DFT results

## AsHfMo (P31m), neutral H interstitial (H<sub>i</sub>), calculated in a cell of 27 atoms
r2SCAN results
largest shift of a host atom: 0.079 Å

## Al<sub>2</sub>In<sub>5</sub>N<sub>2</sub>P<sub>5</sub> (Imm2), neutral H interstitial (H<sub>i</sub>), calculated in a cell of 28 atoms
r2SCAN results
largest shift of a host atom: 0.302 Å

## FeGe<sub>2</sub>Hf<sub>6</sub> (P31m), neutral Hf self-interstitial (Hf<sub>i</sub>), calculated in a cell of 27 atoms
r2SCAN results
remark: doubtful: the result may have an error that comes from the set-up or the analysis
largest shift of a host atom: 2.305 Å

## Au<sub>2</sub>Cu (P-62m), neutral N interstitial (N<sub>i</sub>), calculated in a cell of 27 atoms
r2SCAN results
largest shift of a host atom: 0.243 Å